First-principles data

MgTi [P4/nmm], (101) surface, 10.9 Å film by HSE06 -> density of states within about 0.2 eV of the Fermi level 0.404 states/eV per atom